Computed values

layer of silicon 20 nm thick, doped with 4×10²⁰ cm⁻³ phosphorus on a substrate with 1×10¹⁸ cm⁻³ indium and annealed at 1200 °C for 0.01 s
functional: VASP (LDA)
dopant drive-in: 9.15 nm
sheet resistance Rs: 227 Ω/sq
profile abruptness at Xj: 1.17 nm/decade
active doping level at the surface: 33.3 10¹⁹ cm⁻³

20 nm Si with [P] = 7.5×10²⁰ cm⁻³ on a background of [B] = 1×10¹⁸ cm⁻³ (anneal: 1250 °C, 0.0047 s, interstitial multiplier 0.68)
functional: VASP (r²SCAN) with the Fermi model
dopant drive-in: 14.7 nm
sheet resistance Rs: 187 Ω/sq
profile abruptness at Xj: 1.25 nm/decade
active doping level at the surface: 33.0 10¹⁹ cm⁻³